DFT results

Within ωB97M-V/SMD//B3LYP-D4 with no outer waters, [Sn(HPO4)(OH)2]²⁻(aq) (trigonal pyramidal, singlet, ligand bound by 1 phosphoryl O, protonated at phosphoryl O; ligand, in any protonation state: phosphate) is found to have an orbital energy of the HOMO of -8.666 eV, an E(LUMO) (may correspond to a diffuse state) of 1.046 eV, a ΔE_solv (continuum model) of -879.9 kJ mol⁻¹ and a molecular dipole moment referenced to the center of mass of 18.09 D.

[CeF(H2O)7]3+ (solvent: water) (SAPR coordination, 2S+1 = 1) was studied in ωB97M-V/SMD//B3LYP-D4 with no outer waters, where its orbital energy of the HOMO equals -12.682 eV, its E(LUMO) (may correspond to a diffuse state) equals -3.069 eV, its ΔE_solv (continuum model) equals -1959.4 kJ mol⁻¹ and its molecular dipole moment referenced to the center of mass equals 14.67 D.

Within ωB97M-V/SMD//B3LYP-D4 with no outer waters, the aqueous [Hf(C3H2O4)(OH)2(H2O)3] complex (distorted pentagonal bipyramidal, singlet, ligand bound by 2 carboxyl O; ligand, in any protonation state: malonate) is found to have an orbital energy of the HOMO of -10.036 eV, an E(LUMO) (may correspond to a diffuse state) of 0.566 eV, a ΔE_solv (continuum model) of -272.9 kJ mol⁻¹ and an electric dipole moment of 22.39 D.

[Ga(H2O)6]3+ (solvent: water) (octahedrally coordinated, singlet spin state) was studied in ωB97M-V/SMD//B3LYP-D4 with no outer waters, where its orbital energy of the HOMO equals -13.334 eV, its E(LUMO) (may correspond to a diffuse state) equals 0.024 eV, its ΔE_solv (continuum model) equals -2002.0 kJ mol⁻¹ and its molecular dipole moment referenced to the center of mass equals 5.44 D.

aqueous-phase [ZrF(OH)2(H2O)4]+ (PBPY-7, singlet) was studied in ωB97M-V/SMD//B3LYP-D4 with no outer waters, where its orbital energy of the HOMO equals -11.086 eV, its E(LUMO) (may correspond to a diffuse state) equals 0.433 eV, its ΔE_solv (continuum model) equals -390.3 kJ mol⁻¹ and its molecular dipole moment referenced to the center of mass equals 12.81 D.

Within ωB97M-V/SMD//B3LYP-D4 with no outer waters, the dication [Al(C6H5O2)(H2O)4]²⁺ in water (octahedral, singlet, ligand bound by 1 phenolic O and 1 phenolic OH, protonated at coordinated phenolic O; ligand, in any protonation state: catecholate) is found to have an orbital energy of the HOMO of -8.395 eV, an E(LUMO) (may correspond to a diffuse state) of 0.317 eV, a ΔE_solv (continuum model) of -944.6 kJ mol⁻¹ and a molecular dipole moment referenced to the center of mass of 20.14 D.